RPBE//r²SCAN+rVV10 gives the reaction O-Cu(dmap)* + N2H4 → O-Cu(NHNH2)* + Hdmap (co-reactant's ligand exchange; following O-H* + Cu(dmap)2 → O-Cu(dmap)* + Hdmap; the grafted Cu is bonded to one O and one OH of the surface; dmap = 1-dimethylamino-2-propoxo) on α-cristobalite SiO2(101) with 4.9 single silanols per nm² (1.63 nm² cell) (remark: not checked against measurements; the reference surface relaxed to a lower form) an E_ads before reaction (negative = bound) of -0.38 eV, a reaction energy ΔE, separated reactants → separated products of 0.00 eV, a ΔE_rxn from the separated reactants to the separated products, at the most favourable site found of -0.31 eV, a reaction energy excluding product desorption (separated reactants to adsorbed products) of -0.02 eV and a product desorption energy of 0.02 eV. rev-vdW-DF2//r²SCAN+rVV10 gives the etch step (*Si)2(*SiI)SiI + MeOH(g) → (*Si)2(*SiI)Si(OCH3) + HI(g) (MeOH replacing I) on Si(100)-(2×1), with one I on each dimer atom (1.18 nm² cell) (remark: not checked against measurements; includes the strain of a crowded layer) an adsorption energy E_ads before reaction (negative = exothermic) of -0.23 eV, an overall reaction energy (isolated reactants to isolated products) of 0.11 eV and an overall reaction energy at the best site identified (reactants and products both separated) of 0.02 eV.